First-principles data

Task: estimate the DFT (PBE) result for Pb6SeS5 (C2/m) (+1.5% biaxial strain in the (010) plane) (remark: doubtful).
Answer: reciprocal of the direction-averaged inverse hole effective mass 0.155 m_e

Q: What does DFT (r2SCAN) give for β-TaNO (-3.6% axial strain along [001] at fixed cross-section) (remark: doubtful)?
A: The reciprocal of the direction-averaged inverse hole effective mass is 1.302 m_e.